Sc3PdO, (100) surface slab, around 9 Å in thickness, indices relative to the ordered structure's axes by HSE06 hybrid DFT → N(E) within ~0.2 eV of EF 0.544 states/eV per atom
rhombohedral Pt2CuZn [R-3m] by DFT (PBEsol) → N(E) within ~0.2 eV of EF 0.473 states/eV per atom, Fermi velocity averaged over the Fermi surface 7.092 10⁵ m/s, polycrystalline shear modulus in the Voigt-Reuss-Hill approximation 71.57 GPa, Young's modulus (Voigt–Reuss–Hill average) 193.1 GPa, stiffness matrix element C11 322.7 GPa, stiffness matrix element C12 144.3 GPa
Ti4CoZn3 [P4/mmm], (110) surface, 10.7 Å film by r2SCAN meta-GGA → N(E) within ~0.2 eV of EF 0.606 states/eV per atom, spin polarisation near the Fermi level 26.31 %, maximum spin magnetic moment on a single atom 1.584 Bohr magnetons
Nb5Ge [Cmmm] by r2SCAN meta-GGA → N(E) within ~0.2 eV of EF 0.753 states/eV per atom